r2SCAN+rVV10 predicts that K₃InCl₄ (space group Cmmm, No. 65) has a Cl 3p-band center vs. VBM (occupied states) of -2.27 eV.
r2SCAN+rVV10 gives HgPaSnI₆ (space group P3̄1c, No. 163) a Sn 5s-band center vs. VBM (occupied states) of -6.07 eV, an occupation n_5p per Sn atom of 1.7, an occupation n_5p per I atom of 5.2 and an I 5p-band center vs. VBM (occupied states) of -2.77 eV.
r2SCAN+rVV10 predicts that C₆H₁₈Cl₄P₂Re (space group P2₁/c, No. 14) has a H 1s-band center vs. VBM (occupied states) of -5.24 eV, an occupation n_3p per Cl atom of 5.4 and a Cl 3p-band center vs. VBM (occupied states) of -2.82 eV.
r2SCAN+rVV10 predicts that C22H30NiS4 (space group P-1) has a S 3p-band center vs. VBM (occupied states) of -3.73 eV.
r2SCAN+rVV10 gives CaAu2SnSe4 (space group I222) a Se 4p-band center vs. VBM (occupied states) of -2.74 eV.
r2SCAN+rVV10 gives RbPbRhCl₆ (space group P312, No. 149) a Rh 4d-band center vs. VBM (occupied states) of -2.31 eV, an occupation n_3p per Cl atom of 5.4 and a Cl 3p-band center vs. VBM (occupied states) of -2.68 eV.
r2SCAN+rVV10 gives KAc₂Cl₇ (space group R3̄m, No. 166) a Cl 3p-band center vs. VBM (occupied states) of -1.15 eV.
r2SCAN+rVV10 predicts that Ba₃GaAs₃ (space group Pnma, No. 62) has an As 4s-band center vs. VBM (occupied states) of -9.56 eV, an occupation n_4p per As atom of 4.5 and an As 4p-band center vs. VBM (occupied states) of -1.35 eV.
r2SCAN+rVV10 gives KPb₂Br₅ (space group I4/mcm, No. 140) a Br 4p-band center vs. VBM (occupied states) of -1.43 eV.
r2SCAN+rVV10 predicts that KGe2Te4 (space group Cm) has a Te 5s-band center vs. VBM (occupied states) of -10.50 eV, an occupation n_5p per Te atom of 4.3 and a Te 5p-band center vs. VBM (occupied states) of -1.92 eV.
r2SCAN+rVV10 predicts that Rb₃LiNp₂S₆ (space group C2/m, No. 12) has a S 3p-band center vs. VBM (occupied states) of -1.82 eV.
r2SCAN+rVV10 gives K₂LiBiCl₆ (space group P2₁/c, No. 14) a Cl 3p-band center vs. VBM (occupied states) of -1.54 eV.